According to r2SCAN, Al2Ga4Ca3 (space group C2/m, monoclinic) has a volume of 22 Å³ per atom.
At the PBEsol level, ZnHg3Te4 (space group R3m, rhombohedral) shows a volume of 33 Å³ per atom.
At the r2SCAN level, Ag3Br4Cl (space group Cm) shows a volume of 27 Å³ per atom.
At the rev-vdW-DF2 level, NbSe3 (space group P21/m, monoclinic) shows a volume of 21 Å³ per atom.
According to HSE06+D3, SbSe2 (space group C2/m, monoclinic) has a volume of 27 Å³ per atom.
At the r2SCAN+rVV10 level, NiCo2Fe3Ge3 (space group Amm2, orthorhombic) shows a volume of 12 Å³ per atom.
According to PET-OMAD-S (machine-learned potential), Sc2CuGa3 (space group P3m1) has a volume of 17 Å³ per atom.
At the SevenNet-l3i5 (machine-learned potential) level, ZrNiSi (space group I4/mmm) shows a volume of 15 Å³ per atom.
At the PBEsol level, NiCoFe6 (space group P4/mmm, tetragonal) shows a volume of 11 Å³ per atom.
According to HSEsol, In2Au3Pd4 (space group C2/m, monoclinic) has a volume of 16 Å³ per atom.
According to PET-OMat-S (machine-learned potential), Ni2MgAs (space group Cmcm, orthorhombic) has a volume of 14 Å³ per atom.
At the SevenNet-l3i5 (machine-learned potential) level, GaSc3O (space group P63/mmc, hexagonal) shows a volume of 17 Å³ per atom.
According to PBEsol, Fe3Co2Pt4 (space group C2/m) has a volume of 13 Å³ per atom.
According to MACE-MPA-0+D3(BJ) (machine-learned potential), BaPb2Sc4O9 (space group R-3m) has a volume of 14 Å³ per atom.
According to r2SCAN, Ra2GeO4 (space group I4/mmm) has a volume of 16 Å³ per atom.
At the r2SCAN level, Ta2WCo5 (space group Pmmm) shows a volume of 13 Å³ per atom.